Computed values

compound  case  functional  remark  log10 of the Eyring rate per bond in s⁻¹ (80 °C, 1 mol/L of etchant)
the aqueous cleavage of the Si-Si bond of Si(SiH3)(OH)2-SiH3 (a cluster model of silicon) by F⁻  4 further explicit waters, etchant at 1 mol/L, associative path  LC-ωPBE-D3(BJ)/SMD//B3LYP-D4  this method missed its lab check; the change with temperature is unreliable  2.5